Simulation summary

* CdZnTe2 (P-4m2), on the lattice of HgZnTe2: GGA-PBEsol mean distance to the nearest neighbour 2.686 Å, mean distance from the Cd site to its 4 nearest neighbours 2.793 Å
* InGa5Al2As8 (indium gallium aluminum arsenide) (Cm): PET-MAD-S 1.6 (machine-learned potential) (remark: without LO-TO splitting) top optical phonon 366 cm-1